Simulation summary

Q: What does PET-OMat-S (machine-learned potential) give for Hg5S2Se2Te (R3m, no. 160)?
A: The K_0 is 41 GPa.

Q: What does PBE give for PrCr4Fe6Si2 (praseodymium chromium iron silicide) (C2/m, no. 12)?
A: The ΔH_f is -0.1 eV per atom.

Task: estimate the PBEsol result for LaYB6C6 (R3m) (-1% biaxial strain in the (0001) plane).
Answer: out-of-plane strain ε_⊥ for the (0001) orientation 1.008 %

Q: What does RPBE give for L12 Pt3Ga (Pm-3m)?
A: The average v_F is 3.616 10⁵ m/s.

Q: What does rSCAN give for Sn (Pm-3m, no. 221)?
A: The average v_F is 13.51 10⁵ m/s.

Q: What does PBE give for Ga2AlP3 (gallium aluminum phosphide) (P3m1, no. 156)?
A: The ΔH_f is -0.5 eV per atom.

Q: What does PBE give for corundum-type Mg4Ta2O9 (P-3c1) (remark: doubtful: it includes the strain energy of another functional's geometry)?
A: The ΔH_f is -2.9 eV per atom.

Task: estimate the PET-OMAD-S (machine-learned potential) result for NbMo3N4 (niobium molybdenum nitride) (C2/m, no. 12).
Answer: mean atomic volume 10 Å^3/atom